Task: estimate the RPBE//r²SCAN+rVV10 result for the removal of one surface atom as AuF3(g) on F-covered Au(100) at a coverage of 23.8 F atoms/nm², starting from the clean surface (1.34 nm² slab cell) (remark: not checked against measurements; a rebuilt layer, which a real surface needn't reach; an upper bound).
Answer: energy of removal at the most favourable site found, using surface ligands where any are needed 1.09 eV

Task: estimate the hybrid DFT (HSE06) result for interstitial H near the Al2O3/Al0.25Ga0.75N(0001) interface (5.0 Å into the Al0.25Ga0.75N from interface 2, the N face, (000-1), of Al0.25Ga0.75N against Al2O3, bonded to 1 N at charge +1, bonded to 2 Al + 1 Ga at charge -1) (remark: one site in one model; shallow levels aren't counted).
Answer: q(E_F = E_VBM), Al0.25Ga0.75N 1 e and favored charge state under n-type-limit conditions, E_F = E_C of Al0.25Ga0.75N -1 e

Q: What does r²SCAN+rVV10 give for cobalt-doped wurtzite ZnO (25% of cation sites) (σ = 0, single SQS configuration, Zn36Co12O48) (remark: an electronic state is unsure)?
A: The cell volume normalised by the number of cation sites is 23.41 Å³, the c/a lattice parameter ratio is 1.610, the average internal cell parameter u, in units of c is 0.3800 and the net spin magnetization per simulation cell (FM initial moments) is 36 μB.

Task: estimate the B3LYP-D4/C-PCM result for the intermediate species in In–P bond rupture through attack of OH⁻ on In(OH)2(H2O)-PH2 (a molecular model of InP) in aqueous medium (4 further explicit waters, etchant at 1 mol/L, hydrolysis; at this point: with the bond broken and no new group other than water on the metal).
Answer: d(In–P) for the bond to the leaving group 4.360 angstrom

Q: What does r²SCAN on HSE06 geometries give for Zr on Hf's site next to interstitial O in monoclinic HfO2 (P21/c) (charge -1, spin 1/2, about C1 symmetry, nucleus: Hf with 8 O at 2.05 to 2.32 Å, 2.18 Å from the atom with the most spin) (remark: this charge is never the stable one)?
A: The Voronoi atomic spin population ρ is -0.012 electrons.

Task: estimate the r²SCAN+rVV10 result for the band of the antisymmetric Si-C stretch of C bonded to four Si (mixed with the rock of SiH3 bonded to C; the higher in wavenumber of 2 such; 2 modes per cell) at the reacting site after the step Si2H6(g) → SiH3* + SiH3* (at the two atoms of one dimer (bare Si and bare C)) on otherwise H-covered Si(001)-2×1 (2.4 nm² cell) (remark: the product may have lower forms).
Answer: intensity-weighted mean harmonic frequency 717 cm^-1 and harmonic frequency of the deuterated isotopologue (D replacing H) 655 cm^-1

Q: What does RPBE//rev-vdW-DF2 give for the reaction AlF* → Al* + F* on Al-terminated NiAl(100)?
A: The reaction barrier measured from the adsorbed reactant is 0.78 eV and the E_TS relative to the gas-phase reactant is -1.56 eV.

Task: estimate the DFT (r2SCAN) result for an O vacancy with added H near the interface of amorphous SiO2 on β-Ga2O3(-201) (1.0 Å into the β-Ga2O3 from interface 1) (remark: one site in one model; a nearby site is lower; a lower state of another sort isn't counted; the passivant doesn't stay bonded at the defect; its depth differs with its charge; not checked against measurements).
Answer: binding energy (positive if bound) relative to a free H atom (Fermi level at mid-gap of β-Ga2O3) 4.18 eV

Task: estimate the HISS result for near-interface N_O in an a-HfO2/a-In2O3 stack (a-In2O3 side of interface 1, d = 2.3 Å) (remark: one site in one model; a metastable level in HSE06; the glass itself may hold the carrier; includes a wider rearrangement of the stack; the same calculation in HSE06 missed its lab check).
Answer: (+4/+3) charge transition level above the VBM of amorphous In2O3 2.60 eV, (+3/+2) charge transition level above the VBM of amorphous In2O3 2.07 eV, (+2/+1) charge transition level above the VBM of amorphous In2O3 2.69 eV, (+1/0) charge transition level above the VBM of amorphous In2O3 2.77 eV and (0/-1) charge transition level above the VBM of amorphous In2O3 2.55 eV

Task: estimate the r²SCAN+rVV10 result for a gain peak (mostly the O-H stretch of hydrogen-bonded OH bonded to two Zn) in the infrared difference spectrum (after less before, reacting groups only, field normal to the surface, 20 cm-1 line width) of the step O-SiH3* + H2O → O-SiH2(OH)* + H2 (earlier: SiH3(NiPr2) binds at O-H and loses NiPr2 as HNiPr2) on a-InGaZnO4 surface at a coverage of 6.9 OH/nm² (1.2 nm² per periodic cell) (remark: such values missed their lab check in r2SCAN+rVV10; one small patch, and a learned potential made the glass; the product may have lower forms).
Answer: harmonic vibrational frequency 3646 cm^-1

Q: What does DD-PBE0 on HSE06 geometries give for a complex of Zn replacing Al and Cl replacing O (Zn_Al–Cl_O) in sapphire (Al2O3) (defect charge +1, electron spin 1/2, point symmetry ~C1)?
A: The net unpaired spin on all aluminum atoms combined is -0.02 electrons, the net unpaired spin on all chlorine atoms combined is 0.01 electrons, the net unpaired spin on all oxygen atoms combined is 1.01 electrons and the net unpaired spin on all zinc atoms combined is 0.00 electrons.

Q: What does rev-vdW-DF2//r²SCAN+rVV10 give for the reaction AlMe3 → AlMe2* + Me* (dissociative adsorption) on bare Ge(100), with buckled dimers (p(2×2)) (1.28 nm² cell) (remark: not checked against measurements; a more strongly bound state lies off this path)?
A: The adsorption energy before reaction (negative if bound) is -0.52 eV.